DFT results

Within PBEsol, AgAl₃Na₂O₆ (C2/m, monoclinic) is found to have a conduction-band effective mass of 0.37 m0.
Within PBEsol, ordered Cd₀.₂Zn₀.₈S (R3m, rhombohedral) is found to have a lowest optical-branch frequency at the BZ center (negative for an imaginary mode) of 35.57 cm⁻¹.
Within r²SCAN, a neutral As-site vacancy (VAs) (site 1 of 4) in AsGa₂N (Cm, monoclinic) (32-atom cell) is found to have an average outward displacement of the defect's nearest neighbors of -0.306 angstrom and a greatest distance moved by any host atom of 0.494 angstrom.
Within PBEsol, NaCl-type sodium bromide (001) (8.9 Å film) is found to have an ionization potential (IP) of 6.37 eV.
A neutral Sb-site vacancy (VSb) (next to 3 Ga and 1 In) in Ga₂InSb₃ (P3m1, trigonal) (24-atom cell, from the pure elements) was studied in PET-OMAD-S+D3(BJ) (machine-learned potential), where its defect formation energy equals 2.33 eV.
CsF₂K₃O₆P₂ (Pmn2₁, orthorhombic) was studied in PBEsol, where its formation energy from the elements equals -2.46 eV/atom.
Within r2SCAN+rVV10, a two-dimensional (2D) nanosheet of 2H-tin disulfide (P-3m1, trigonal) (1 layer) is found to have an ionization potential (IP) of 7.12 eV. Experimentally, SnS2 (P-3m1) has an ionisation energy of 6.44 eV (single crystal, 300 K, slight surface contamination, possible band bending, XPS).
fluorite-type cobalt disilicide (110) (Fm-3m, cubic) (3.8 Å film) was studied in PBEsol, where its density of electronic states g(E) within roughly 0.2 eV on either side of the Fermi level equals 0.613 states/eV per atom.